Formula  Symmetry  Method  Result
C12H14N2O  P21, No. 4  r2SCAN+rVV10  nearest neighbours (H–O) 0.99 Å; nearest neighbours (C–H) 1.08 Å; nearest neighbours (C–N) 1.32 Å; nearest neighbours (C–C) 1.37 Å
LaSc2Co  P4/mmm, No. 123  r2SCAN meta-GGA  states at the Fermi level per eV per atom of its element (La 5d) 1.49; states at the Fermi level per eV per atom of its element (La 4f) 0.17; states at the Fermi level per eV per atom of its element (Sc 3d) 0.56; states at the Fermi level per eV per atom of its element (Co 3d) 0.15